Calculated properties

Pt₁₃Ni₃ (Amm2, #38), neutral point defect V_Ni (next to 1 Ni and 11 Pt), 32-atom cell by DFT-PBEsol → average outward displacement of the defect's nearest neighbors -0.023 angstrom, max. displacement of host atoms 0.032 angstrom
In₂GaAs₂Sb (Pmm2, #25), neutral point defect V_As (site 3 of 4), 24-atom cell by DFT (r2SCAN) → average outward displacement of the defect's nearest neighbors -0.278 angstrom, max. displacement of host atoms 0.464 angstrom
GeSi₇C₇Sn (Cm, #8), neutral point defect Si_C (site 2 of 7), 48-atom cell by DFT (r2SCAN) → average outward displacement of the defect's nearest neighbors 0.263 angstrom, max. displacement of host atoms 0.277 angstrom
YRhAl5 (P4/mmm), neutral Al-on-Y antisite, 56-atom cell by DFT (r2SCAN) → average outward displacement of the defect's nearest neighbors -0.074 angstrom, max. displacement of host atoms 0.088 angstrom
LiAg₂BiCl₆ (R3, #146), neutral point defect Bi_Ag (site 2 of 2), 30-atom cell by DFT (r2SCAN) → average outward displacement of the defect's nearest neighbors 0.050 angstrom, max. displacement of host atoms 1.112 angstrom
YAgZrS₄ (Imma, #74), neutral point defect V_Y, 28-atom cell by DFT (r2SCAN) → average outward displacement of the defect's nearest neighbors 0.005 angstrom, max. displacement of host atoms 0.139 angstrom
Sc2PbZrO6 (R3), neutral Sc vacancy (site 2 of 2), 70-atom cell by hybrid DFT (HSE06) → average outward displacement of the defect's nearest neighbors 0.253 angstrom, max. displacement of host atoms 0.516 angstrom
Mg2ScCu (P4mm), neutral Cu-on-Mg antisite (12-fold site), 32-atom cell by DFT (r2SCAN) → average outward displacement of the defect's nearest neighbors -0.076 angstrom, max. displacement of host atoms 0.129 angstrom